DFT results

## Fe-doped tetragonal (P42/nmc) HfO2 with Fe on 6.25% of cation sites and compensating vacancies on 1.56% of O sites, unstressed, disorder represented by a single Hf30Fe2O63 quasirandom cell
DFT (r2SCAN) results
remark: not checked against measurements; the tetragonal cell is distorted, and is tetragonal only on average
direction-averaged optical permittivity: 4.76